First-principles data

Calculations on a complex of a substitutional copper impurity at the gallium site and a substitutional boron impurity at the gallium site (Cu(Ga)–B(Ga)) in gallium(III) arsenide (GaAs) (charge 0) with r2SCAN (remark: the ground state's spin is unsure) yield a Bader charge of one As atom 3.9 Å from the defect center of -0.53 e, a Bader charge of one As atom 4.2 Å from the defect center of -0.58 e, an avg. Bader charge (2 Ga sites, 4.5 Å from defect center) of 0.65 e, a Bader charge of one Ga atom 5.1 Å from the defect center of 0.66 e, a Bader charge of one Ga atom 5.2 Å from the defect center of 0.66 e and an avg. Bader charge (2 Ga sites, 5.3 Å from defect center) of 0.66 e.